{"formula": "Al2Si2S3O3", "sg": "P1", "xc": "HSE06 hybrid DFT", "calculated minimum direct band gap [eV]": 3.970}